[RPBE//rev-vdW-DF2] surface reaction Co(CO)₄(ads) + O(ads) → Co(CO)₃(ads) + CO₂(ads) on Co(0001) (remark: a ligand is bound by another atom than usual; a lower path, on which other bonds change too, may exist; only an estimate, as no saddle converged): E_TS − E_IS, with the reactants adsorbed separately as the initial state = 1.94 eV
[optB88-vdW//rev-vdW-DF2] Si₂H₆* + F* → SiH₃SiH₂* + HF* on Mo₃Si(110) (Si termination, precovered with 14.8 F per nm²), periodic surface cell of 1.35 square nanometres (remark: the same calculation in rev-vdW-DF2 missed its lab check on clean surfaces' barriers; the surface itself rearranges; the layer rearranges into a lower form than its reference; it may split as it lands; the layer has a lower arrangement that the search missed; the barrier may be too high, as the path starts above the reactants' lowest state; the layer rearranges into a higher form than its reference, and a lower one may exist; may include a further rebuilding of the surface): E_TS − E_IS, with the reactants adsorbed separately as the initial state = 2.25 eV
[rev-vdW-DF2] reaction Ru(CH2CHCHCH2)(PhEt)* + O* → Ru(cyclo[C(CHCH3)CHCHCHCHCH])(CH2CHCHCH2)* + OH* on Ru(0001) precovered with 5.0 O per nm², 1.59 nm² cell, PhEt: ethylbenzene (remark: this method missed its lab check on clean surfaces' barriers; a pose with a barely broken bond is lower; an adsorbed state may be short-lived): E_TS − E_IS, with the reactants adsorbed separately as the initial state = 1.03 eV
[optB88-vdW//rev-vdW-DF2] the reaction MoO2Br2* + SiH3* → MoO2Br* + SiH3Br* on Mo/Si-terminated tetragonal MoSi2(110) (remark: the same calculation in rev-vdW-DF2 missed its lab check; close to its periodic image, so may depend on the cell's size): E_TS − E_IS, with the reactants adsorbed separately as the initial state = 0.68 eV
[RPBE//rev-vdW-DF2] the reaction MoCp2Cl2* + Zn* → MoCp2Cl* + ZnCl* on Mo(110) (remark: the barrier may be far too high, as the path may not begin at the reactant's lowest pose; DFT didn't follow the whole path): E_TS − E_IS, with the reactants adsorbed separately as the initial state = 1.25 eV
[RPBE//rev-vdW-DF2] surface reaction CCCHO(ads) + O(ads) → CCCO(ads) + OH(ads) on Rh(100): E_TS − E_IS, with the reactants adsorbed separately as the initial state = 0.98 eV
[optB88-vdW//rev-vdW-DF2] elementary step Hf(NH)Br* + H* → Hf(NH)* + HBr* on Hf/N-terminated HfN(100) (remark: the same calculation in rev-vdW-DF2 missed its lab check; freeing the products takes more than this barrier; probably too high; only an estimate, as no saddle converged; a reactant or product has no intact minimum): E_TS − E_IS, with the reactants adsorbed separately as the initial state = 3.68 eV
[optB88-vdW//rev-vdW-DF2] Al(CH₃)₂Cl* + RuCl₂(CO)₃* → Al(CH₃)₂Cl₂* + RuCl(CO)₃* step on the (110) surface of RuAl with mixed Al/Ru termination (remark: the same calculation in rev-vdW-DF2 missed its lab check; a lower minimum lies just before the saddle; only an estimate, as no saddle converged; further bonds break past the saddle; the top lies below the separated reactants or products): E_TS − E_IS, with the reactants adsorbed separately as the initial state = -0.04 eV